Computed values

When absorbed moisture (a single H2O, molecular or as two -OH groups) in low-density amorphous InGaZnO4 at 5.24 g/cc (at a site beside a void where it rests at charge 0 as two hydroxyls, with O bonded to In at 2.06 Å, In at 2.09 Å, and O bonded to Zn at 2.02 Å, In at 2.33 Å, In at 2.38 Å, Fermi level at the conduction band minimum, against water vapour) is calculated with HSE06 (relaxed in HSE06) (remark: a learned potential made the glass; not checked against measurements, and a related check on crystals missed; without dispersion; one site in one model), the charged-state formation energy (q = 0) is -0.67 eV. As measured, Mo (Im-3m) has a mean surface energy of 1.96 J/m² (solid-vapor, at the melting point). We ran LDA on rescaled PBEsol geometries on the (3 2 0) face of cubic molybdenum (Im-3m, #229) (stepped surface with (110) terraces, unreconstructed) (remark: not checked against measurements) and found that its specific surface energy is 3.48 J/m2. We ran HSE06 on polar orthorhombic (Pca21) ZrO2 with Be on 6.25% of the cation sites and compensating vacancies on 3.12% of the O sites (stress-free, one quasi-random Zr30Be2O62 cell) (remark: not checked against measurements) and found that its VRH bulk modulus is 187 GPa and its VRH shear modulus is 93 GPa. When the elementary step CH2CH* + O* → CH2C* + OH* on Ru(0001) is calculated with harmonic transition-state theory on rev-vdW-DF2 (remark: this method missed its lab check on barriers), the log10 of the forward rate constant in s⁻¹ at 200 °C, per site at unit coverages is 0.4, the log10 of the forward rate constant in s⁻¹ at 300 °C, per site at unit coverages is 2.7, the log10 of the forward rate constant in s⁻¹ at 400 °C, per site at unit coverages is 4.3 and the log10 of the reverse rate coefficient in s⁻¹ per surface site at 300 °C, for unit coverages of the reacting species is 4.3. We ran PBEsol on perovskite SrHfO3 with 2 N for O and 1 O vacancy in 8 formula units (lowest arrangement found, stress-free, space group P1, pseudocubic axes a ≤ b ≤ c) (remark: the same calculation in r2SCAN+rVV10 missed its lab check) and found that its soft-mode frequency along the a axis is 200 1/cm, its frequency of the b-polarised soft phonon is 90 1/cm, its soft-mode frequency along the c axis is 42 1/cm, its fraction of the a-axis ionic permittivity due to the soft mode is 0.09, its fraction of the b-axis ionic permittivity due to the soft mode is 0.12 and its proportion of the ionic dielectric response along c arising from the soft phonon is 0.09. When gaseous WHF (name: fluorohydridotungsten) is calculated with CCSD(T)//ωB97X-D3(BJ) (remark: not checked against measurements; a ground state's spin is unsure), the adiabatic electron affinity Eea is 1.25 eV and the VDE of the anion is 1.36 eV. When the band of the scissor of SiH2 bonded to two Si (one mode per cell) at the reacting site before the step H* + H* → H2(g) (with both atoms from the first of two neighbouring top atoms that aren't dimerised (SiH-H and GeH-H); each site atom also has an outer H) on H:Si(001)-2×1 (cell area 2.4 nm²) is calculated with rev-vdW-DF2, the wave number (harmonic) is 881 1/cm. We ran harmonic transition-state theory on RPBE//rev-vdW-DF2 on the reaction Rh(acac)3* → Rh(acac)2* + acac* on Si-terminated MnP-type RhSi(011) (axes b < a < c) precovered with 2.5 N(CH3)2 per nm² (1.58 nm² cell, acac: acetylacetonate) (remark: a lower path may have been missed; any barrier to entering the layer is left out; may be too fast, as any rise to the separated fragments isn't counted) and found that its log10(reaction probability per collision from the gas) at 300 °C, site blocking by the layer ignored is -42.7. When the second transition state in the aqueous cleavage of the Si-O bond of Si(CH3)2-O in the ring Si(CH3)2O(SiH2O)2 (a cluster model of a low-k organosilicate) by OH⁻ (3 further explicit waters, etchant at 1 mol/L, associative path; at this point: Si-O breaks) is calculated with ωB97M-V/SMD//B3LYP-D4, the Wiberg bond index (WBI) for the Si-O bond to the departing group is 0.27, the IAO atomic charge at the Si centre is 1.65 e and the partial charge on the leaving oxygen from intrinsic atomic orbital analysis is -1.04 e. When CrB-type tantalum monoboride is calculated with rev-vdW-DF2 (remark: not checked against measurements), the temperature-dependent free energy of formation evaluated at 200 °C in the harmonic approximation is -0.804 eV atom⁻¹, the temperature-dependent free energy of formation evaluated at 300 °C in the harmonic approximation is -0.800 eV atom⁻¹ and the temperature-dependent free energy of formation evaluated at 400 °C in the harmonic approximation is -0.796 eV atom⁻¹. We ran PBEsol + Boltzmann transport with a constant mean free path on cubic Hg-Tl compound HgTl (Pm-3m, #221) (r2SCAN-optimized geometry) (remark: not checked against measurements) and found that its three-axis average of the transverse orbital MR at a field-mean free path product of 100 T nm is 0.39 %, its three-axis average of the transverse orbital MR at a field-mean free path product of 1000 T nm is 13 %, its longitudinal orbital magnetoresistance Δρ/ρ at Bℓ = 100 T nm, averaged over three axes is 0.15 % and its longitudinal orbital magnetoresistance Δρ/ρ at Bℓ = 1000 T nm, averaged over three axes is 4.6 %. We ran PBEsol on anatase TiO2 co-doped with 1 In substituting for Ti and 1 interstitial Li per 8 formula units (T = 0 K, single domain, strain fixed at the zero-stress geometry, most favorable configuration found, SG Cm, ideal anatase cell axes, a ≤ b) (remark: the same calculation in r2SCAN+rVV10 missed its lab check; the cell is polar, so this may be a frozen ferroelectric's response) and found that its εr along b between E = −1 and +1 MV/cm is 105, its induced polarisation along the b axis at 1 MV/cm is 9.24 μC/cm2 and its dielectric energy density at an applied field of 1 MV/cm in the b direction is 3.57 J/cm³.